Simulation summary

AuPS2 (Pm) by BEEF-vdW (remark: doubtful) → hole eff. mass (directional harmonic avg.) 0.955 m0
Ca1 Cl1 N1 Sr1 (P-6m2) by MGGAC (remark: doubtful) → hole eff. mass (directional harmonic avg.) 4.148 m0
SrPtO3 (Cmcm) by N12 (remark: doubtful) → hole eff. mass (directional harmonic avg.) 2.048 m0
Ag1 Al1 O1 S3 Zn2 (Cm) by DFT (PBEsol) (remark: doubtful) → hole eff. mass (directional harmonic avg.) 0.891 m0
Li1 Na1 Te1 (P4/nmm) by DFT-LDA → hole eff. mass (directional harmonic avg.) 0.444 m0, Voigt–Reuss–Hill shear modulus 16.21 GPa, isotropic Young's modulus in the Voigt–Reuss–Hill (VRH) scheme 40.74 GPa, elastic modulus C11 58.12 GPa, elastic modulus C12 8.31 GPa
NaLi2LaP2 (P-3m1) by DFT (r2SCAN) → hole eff. mass (directional harmonic avg.) 0.483 m0
Sb2S2Se (R-3m) by mBJ (remark: doubtful) → hole eff. mass (directional harmonic avg.) 0.605 m0
Ca3In2As4 (C2/m) by DFT (PBEsol) (remark: doubtful) → hole eff. mass (directional harmonic avg.) 0.212 m0
Ag1 K1 O2 S2 Zn3 (Cm) by DFT (PBEsol) (remark: doubtful) → hole eff. mass (directional harmonic avg.) 1.091 m0
LaLuInF7 (Amm2) by DFT (r2SCAN) (remark: doubtful) → hole eff. mass (directional harmonic avg.) 4.567 m0
ordered Pb2CdSe2.5Te0.5 (P-3m1) by DFT (PBEsol) (remark: doubtful: the gap is so narrow that the bands may be inverted) → hole eff. mass (directional harmonic avg.) 0.175 m0
ordered Ba0.75Sr0.25O2 (Imm2) by DFT (PBEsol) → hole eff. mass (directional harmonic avg.) 2.144 m0, Voigt–Reuss–Hill shear modulus 14.51 GPa, isotropic Young's modulus in the Voigt–Reuss–Hill (VRH) scheme 39.52 GPa, maximum zone-centre phonon frequency ω_max of the modelled cell 904.5 cm⁻¹, Poisson's ratio (Voigt–Reuss–Hill average) 0.362, polycrystalline P-wave velocity 3.872 km s⁻¹
ordered Mg0.125Cd0.25Zn0.625Se (P3m1) by DFT (PBEsol) (remark: doubtful: two programs disagree under PBEsol) → hole eff. mass (directional harmonic avg.) 0.412 m0
ordered CaI0.5Cl1.5 (Cm) by r2SCAN+D3(BJ) (remark: doubtful) → hole eff. mass (directional harmonic avg.) 1.101 m0
GeSe2O8 (C2/m) by rVV10 → hole eff. mass (directional harmonic avg.) 3.765 m0, Voigt–Reuss–Hill shear modulus 11.00 GPa, isotropic Young's modulus in the Voigt–Reuss–Hill (VRH) scheme 28.17 GPa, maximum zone-centre phonon frequency ω_max of the modelled cell 939.5 cm⁻¹, Poisson's ratio (Voigt–Reuss–Hill average) 0.280
Hf2SnTiO8 (Cmm2) by MVS → hole eff. mass (directional harmonic avg.) 1.844 m0
As2 Ca1 Cd1 Rb2 (P-4m2) by MN15-L → hole eff. mass (directional harmonic avg.) 0.774 m0
Al2 Au1 Cu1 Te4 (I-42m) by v2-sregTM → hole eff. mass (directional harmonic avg.) 0.228 m0
ordered Sc2Te0.5Se2.5 (C2) by OFR2 → hole eff. mass (directional harmonic avg.) 0.382 m0, formation energy referenced to the R-3c phases of Sc2Se3 and Sc2Te3 15.10 meV atom⁻¹
InGa2AlSb4 (P-42m) by v2-sregTM → hole eff. mass (directional harmonic avg.) 0.089 m0
I6 K2 Rb1 Sc1 (R3) by DFT (r2SCAN) (remark: doubtful) → hole eff. mass (directional harmonic avg.) 7.745 m0
Mg1 Pb3 S1 Se1 Te2 (Pm) by HLE17 → hole eff. mass (directional harmonic avg.) 0.745 m0
TlCdFCl2 (P21/m) by rVV10 (remark: doubtful) → hole eff. mass (directional harmonic avg.) 1.879 m0
K2PbCl6 (P-3m1) by mBEEF (remark: doubtful) → hole eff. mass (directional harmonic avg.) 1.852 m0
KTlBa2Br6 (R3) by DFT (PBEsol) → hole eff. mass (directional harmonic avg.) 8.962 m0, Voigt–Reuss–Hill shear modulus 3.90 GPa, isotropic Young's modulus in the Voigt–Reuss–Hill (VRH) scheme 10.81 GPa, elastic modulus C11 24.61 GPa, elastic modulus C12 17.19 GPa
Na3LiCl4 (Imm2) by AM05 → hole eff. mass (directional harmonic avg.) 1.362 m0
Ca1 Cs1 I6 La1 (P312) by vdW-DF3-opt1 (remark: doubtful: it relaxed to a cell whose proportions differ from the given one's by over 8%) → hole eff. mass (directional harmonic avg.) 1.758 m0
As1 Rb1 Zn1 (P-6m2) by TASK (remark: doubtful) → hole eff. mass (directional harmonic avg.) 0.202 m0
N1 O3 Y3 (R-3m) by DFT (r2SCAN) → hole eff. mass (directional harmonic avg.) 0.974 m0
K3 Na1 S4 Ti1 (P-43m) by TASK (remark: doubtful) → hole eff. mass (directional harmonic avg.) 6.429 m0
Au1 Bi3 O6 (P2/m) by DFT (r2SCAN) (remark: doubtful: two programs disagree under PBEsol) → hole eff. mass (directional harmonic avg.) 1.448 m0
ordered Hf0.5Zr0.5SnO4 (C2) by DFT (r2SCAN) → hole eff. mass (directional harmonic avg.) 2.161 m0, maximum zone-centre phonon frequency ω_max of the modelled cell 734.7 cm⁻¹, formation energy referenced to the C2/c phases of ZrSnO4 and HfSnO4 0.197 meV atom⁻¹